Calculated properties

Cs2HOCl (space group P21/m) was studied in WC, where its calculated band gap equals 3.56 eV.
The (001) surface of Ta6Mo5Co (space group Immm) (13.5 Å film) was studied in r2SCAN+rVV10, where its calculated band gap equals 0.00 eV.
Within HSE06, the tetragonal ordered Ga0.4Al0.6As0.6Sb0.4 (100) surface (space group #119) (8.3 Å film) is found to have a calculated band gap of 1.34 eV.
face-centered cubic Zr was studied in HSE06, where its calculated band gap equals 0.00 eV. As measured, Zr (hexagonal, P63/mmc) has a band gap of 0 eV (a metal, no gap).
the tetragonal SnAuPd (110) surface (space group #107) (15.0 Å film) was studied in LDA, where its calculated band gap equals 0.00 eV.
Within HSE06, orthorhombic ordered Cd0.5Zn0.5O (space group #33) is found to have a calculated band gap of 1.61 eV.
FePd2Zn (space group P4/mmm) was studied in WC, where its calculated band gap equals 0.00 eV.
Within HISS, a two-dimensional (2D) nanosheet of monoclinic Sn3Zr2S7Se3 (space group #8) (1 layer) is found to have a calculated band gap of 1.93 eV.
tetragonal ordered InAs0.25P0.25Sb0.5 (space group #82) was studied in HSE06, where its calculated band gap equals 0.49 eV.
Within AM05, a (100)-oriented film of PdYBC (about 9 Å thick (on the ordered crystal's own axes)) is found to have a calculated band gap of 0.00 eV.
The (110) surface of HfZrAuAg (space group P4mm) (9.8 Å film) was studied in HSE06, where its calculated band gap equals 0.00 eV.
Within HSE06, a (100)-oriented film of PdLa2Ca (about 11 Å thick (on the ordered crystal's own axes), with Sr for the outermost Ca) is found to have a calculated band gap of 0.00 eV.
Within HSE06, the monoclinic Y6AsN2S2 (110) surface (space group #12) (10.6 Å film) is found to have a calculated band gap of 0.00 eV.
A two-dimensional (2D) nanosheet of monoclinic ordered InSe0.75S0.25 (space group #6) (1 layer) was studied in GW (G₀W₀@r2SCAN), where its calculated band gap equals 3.21 eV.
Within HSE06, orthorhombic Zn2Pd8As (space group #71) is found to have a calculated band gap of 0.00 eV.
A sheet of Mo3Re2S7Te3 (space group Cm) (1 layer) was studied in SOGGA, where its calculated band gap equals 0.16 eV.